Calculated properties

According to TASK on r2SCAN geometries, F-43m ZnTe containing 5.6×10²⁰ cm⁻³ of Li_Zn defects (3.12% of Zn sites) (periodically arranged neutral impurities, cell dimensions from r2SCAN+rVV10 for the undoped crystal, no spin-orbit interaction) (remark: not checked against measurements) has a conduction band energy at the L point with respect to the CBM in the pristine host of 0.259 eV and a doping-induced shift of the L valley relative to the conduction band edge of 0.001 eV.

At the PBEsol ΔSCF on r2SCAN+rVV10 geometries level, a surface W atom (bonded to 10 W, and to C of the adsorbate; level with the adsorbate-free surface's top heavy atom) beside the adsorbed product of the step AlMe2(OiPr) → AlMe(OiPr)* + Me* on adsorbate-free W(110) (coverage = 0.88/nm2) (remark: its lab check passed, but had no case like this; the product may have lower forms) shows a BE(W 4f7/2) relative to the Fermi edge with single-line experimental calibration of 31.18 eV and a XPS chemical shift of W 4f7/2 from the substrate component of -0.21 eV.

At the CCSD(T)//ωB97X-D3(BJ) level, the gas-phase ligand exchange SiHF3 + SiH4 → SiH2F2 + SiH3F (remark: not checked against measurements) shows a ΔrH(298 K) of 36.8 kJ/mol.

According to ωB97M-V//ωB97X-D3(BJ), the product complex of the gas-phase reaction Al(CH3CH(CH3)O)(CH3)2 + SiCl(OSiH3)3 → Al(CH3CH(CH3)O)(CH3)Cl + Si(CH3)(OSiH3)3 (singlet; second reactant: a molecular model of a chloride; surface modeled: silica) (remark: not checked against measurements) has an enthalpy minus the summed enthalpies of the isolated reactants, all at 298 K of -186.9 kJ/mol.